First-principles data

r2SCAN meta-GGA predicts that Pt₂AuAl₄ (space group C2/m) has a mean Bader effective charge Q_B of Pt of -3.12 e, a mean Bader effective charge Q_B of Au of -1.60 e and a mean Bader effective charge Q_B of Al of 1.96 e.

r2SCAN+rVV10 predicts that C18H12O14Y2 (space group P-1) has a ΔE_f of -0.99 eV/atom.

r2SCAN meta-GGA predicts that ScRuPdAl (space group Pmmm) has a modulus of the ruthenium nuclear quadrupole coupling e²Qq/h of 84.4 MHz, a highest NQR transition frequency for Ru of 25.0 MHz, a principal EFG component V_zz at the Pd site of 6.62 ×10²¹ V/m², a palladium electric field gradient (EFG) asymmetry parameter of 0.88, a modulus of the palladium nuclear quadrupole coupling e²Qq/h of 106 MHz and a highest NQR transition frequency for Pd of 28.5 MHz.

r2SCAN+U predicts that Rb3TiF6 (space group P-1) has a ΔE_f of -3.33 eV/atom.

r2SCAN meta-GGA gives HfZrTiNi₃PdAs₄ (space group Pm) a Drude plasma frequency of 0.89 eV, an RMS Fermi velocity of 2.16 ×10⁵ m/s, an electrical resistivity times electron MFP of 145 ×10⁻¹⁶ Ω m², a smallest principal plasma frequency of 0.69 eV, a plasma frequency along the direction where it is highest of 1.02 eV and an electrical resistivity times electron mean free path (ρ·λ) for transport along the best axis of 107 ×10⁻¹⁶ Ω m².

r2SCAN meta-GGA predicts that Zr₂S₃ (space group P2₁/m) has an imaginary dielectric function ε_2 (interband only) at 3 eV of 6.3 and an imaginary dielectric function ε_2 (interband only) at 5 eV of 5.3.

r2SCAN+rVV10 gives C₁₂H₁₈Cl₂N₂O₂ (space group P1̄) a NN H–O separation of 0.98 Å, a NN C–H separation of 1.08 Å, a NN C–N separation of 1.35 Å and a NN H–Cl separation of 2.18 Å.

r2SCAN meta-GGA gives NiPt₂Zn₃ (space group P4/mmm) a Ni-3d N(E_F) per eV per Ni atom of 0.39, a Pt-5d N(E_F) per eV per Pt atom of 0.15 and a Zn-3d N(E_F) per eV per Zn atom of 0.008.

r2SCAN+U shifted to the HSE06 gap gives InCrF₄ (space group C2/c) a refractive index n for 589 nm light polarised nearly normal to the b–c plane of 1.95, a refractive index at 589 nm for light polarized along b of 2.06 and a principal refractive index at 589 nm (axis inclined 8° to c) of 2.18.

r2SCAN with spin–orbit coupling predicts that Ba2PbUS6 (space group C2/m) has a valence-band spin splitting of 0.00 meV, a k-linear spin-splitting coefficient of the valence band of 0.00 eV Å, a conduction-electron spin splitting of 0.00 meV and a SOC-induced spin-splitting parameter α (conduction band) of 0.00 eV Å.

r2SCAN meta-GGA gives Sc₄CuAu₃ (space group R3̄m) a principal EFG component V_zz at the Cu site of -0.16 ×10²¹ V/m², a copper electric field gradient (EFG) asymmetry parameter of 0.00, a modulus of the copper nuclear quadrupole coupling e²Qq/h of 0.835 MHz and a highest NQR transition frequency for Cu of 0.418 MHz.

r2SCAN meta-GGA gives Ce₂PtSi₂ (space group C2/m) a V/N of 22.6 Å³/atom.

r2SCAN+rVV10 gives PtS₂Cl₆ (space group P1̄) an electron effective mass m_e* at 13° to [11̄0] of 0.40 m_e, an electron effective mass m_e* at 18° to [101] of 1.1 m_e and an electron effective mass m_e* at 16° to [110] of 10 m_e.

r2SCAN meta-GGA predicts that Mg13In3 (space group Amm2) has a Bader volume averaged over Mg sites of 17.2 Å3 and a Bader volume averaged over In sites of 42.3 Å3.

r2SCAN meta-GGA gives LaTaN₃ (space group P2₁/c) a V/N of 13.7 Å³/atom.

r2SCAN meta-GGA predicts that Hf₃NiBe₂Al₃ (space group P6̄2m) has a mean Bader effective charge Q_B of Hf of 1.26 e, a mean Bader effective charge Q_B of Ni of -3.10 e, a mean Bader effective charge Q_B of Be of -0.15 e and a mean Bader effective charge Q_B of Al of -0.13 e.

r2SCAN meta-GGA gives MgNi₁₁ (space group C2/m) a single-crystal elastic constant C11 of 348 GPa, a single-crystal elastic constant C12 of 126 GPa, a single-crystal elastic constant C13 of 101 GPa, a single-crystal elastic constant C22 of 347 GPa, a single-crystal elastic constant C23 of 102 GPa and a single-crystal elastic constant C33 of 372 GPa.

r2SCAN meta-GGA gives ScV6Ge6 (space group P6/mmm) a NN V–Ge separation of 2.58 Å and a NN Sc–Ge separation of 2.76 Å.

r2SCAN meta-GGA predicts that LaRhCu2 (space group Pmmn) has a bulk modulus K of 94 GPa.

r2SCAN+rVV10 gives C₁₅H₁₆N₄O₄ (space group C222₁) a V/N of 9.1 Å³/atom.

r2SCAN+U predicts that TlFeIrO6 (space group P312) has a V/N of 12.1 Å³/atom.

r2SCAN meta-GGA predicts that LaSc₅Ag₄ (space group P4/mmm) has a worst-axis resistivity scaling figure of merit ρ_0 × λ of 26.9 ×10⁻¹⁶ Ω m².

r2SCAN+rVV10 gives C21H16O3 (space group P21) a C 2p orbital occupancy per atom of 2.8, an occupied C 2p band centre relative to the VBM of -4.72 eV, a H 1s orbital occupancy per atom of 0.7, an occupied H 1s band centre relative to the VBM of -5.51 eV, an O 2p orbital occupancy per atom of 4.5 and an occupied O 2p band centre relative to the VBM of -3.73 eV.

r2SCAN meta-GGA gives LaNiCu (space group C2/m) a width of the hyperbolic frequency range of 0.00 eV and an interband ε_2 averaged over 800–2500 nm of 39.